DFT results

At the PET-MAD-S 1.6 (machine-learned potential) level, V_C× (site 1 of 3) in ordered Zr0.6Ti0.4C [#12] (relative to the pure elements, supercell of 30 atoms) shows an energy of formation of 0.68 eV.
According to PBEsol, V_Ge× (6-fold site) in ordered Ge1.5Si1.5N4 [#166] (simulation box of 28 atoms) (remark: doubtful) has a cell spin magnetic moment of 4 Bohr magnetons.